DFT results

formula, system, functional, remark, energy above the wurtzite film [meV per formula unit]
"AlN in the flat-layer P6_3/mmc-type hexagonal structure (planarity imposed), with Ca on 16.7% and Si on 16.7% of cation sites", "-1% biaxial strain relative to the wurtzite phase's (0001) plane, one Al32Ca8Si8N48 SQS cell", r²SCAN+rVV10, not checked against measurements, 536.4
"AlN in the flat-layer P6_3/mmc-type hexagonal structure (planarity imposed), with Mg on 8.33% and Si on 8.33% of cation sites", "+3% biaxial strain relative to the wurtzite phase's (0001) plane, one Al40Mg4Si4N48 SQS cell", r2SCAN, not checked against measurements, 218.3
"AlN in the flat-layer P6_3/mmc-type hexagonal structure (planarity imposed), with Mg on 25% and Ta on 12.5% of cation sites", "-3% biaxial strain relative to the wurtzite phase's (0001) plane, one Al30Mg12Ta6N48 SQS cell", LDA, not checked against measurements, 424.8
"GaN in the flat-layer P6_3/mmc-type hexagonal structure (planarity imposed), 16.7% of cation sites occupied by In", "+3% biaxial strain relative to the wurtzite phase's (0001) plane, one Ga40In8N48 SQS cell", r²SCAN+rVV10, not checked against measurements, 412.2
"AlN in the flat-layer P6_3/mmc-type hexagonal structure (planarity imposed), with Ca on 16.7% and Ti on 16.7% of cation sites", "+2% biaxial strain relative to the wurtzite phase's (0001) plane, one Al32Ca8Ti8N48 SQS cell", LDA, not checked against measurements, 164.5
"layered hexagonal Al0.75Sc0.25N, held flat, with Si substituted on 6.25% of cation sites and 2.08% of cation sites left vacant for charge compensation", "-3% biaxial strain relative to the wurtzite phase's (0001) plane, one Al32Sc12Si3N48 SQS cell", PBEsol, not checked against measurements, 451.7
layered hexagonal (held flat) Al0.67Sc0.33N with Y on 16.7% of the cation sites, "clamped to the wurtzite phase's (0001) plane at +1% biaxial strain, one quasi-random Al24Sc16Y8N48 cell", LDA, not checked against measurements, 85.9
layered hexagonal (held flat) AlN with Y on 8.33% of the cation sites, "clamped to the wurtzite phase's (0001) plane at +1% biaxial strain, one quasi-random Al44Y4N48 cell", PBEsol, not checked against measurements, 296.8
"AlN in the flat-layer P6_3/mmc-type hexagonal structure (planarity imposed), with Zn on 8.33% and Hf on 8.33% of cation sites", "+3% biaxial strain relative to the wurtzite phase's (0001) plane, one Al40Zn4Hf4N48 SQS cell", r2SCAN, not checked against measurements, 177.5
"AlN in the flat-layer P6_3/mmc-type hexagonal structure (planarity imposed), with Zn on 8.33% and Ti on 8.33% of cation sites", "-2% biaxial strain relative to the wurtzite phase's (0001) plane, one Al40Zn4Ti4N48 SQS cell", HSE06 on r²SCAN+rVV10 geometries, not checked against measurements, 507.0
"ZnO in the flat-layer P6_3/mmc-type hexagonal structure (planarity imposed), 25% of cation sites occupied by Ca", "+1% biaxial strain relative to the wurtzite phase's (0001) plane, one Zn36Ca12O48 SQS cell", r²SCAN+rVV10, not checked against measurements, 121.8
layered hexagonal (held flat) ZnO with Be on 8.33% of the cation sites, "clamped to the wurtzite phase's (0001) plane at +3% biaxial strain, one quasi-random Zn44Be4O48 cell", LDA, not checked against measurements, 142.8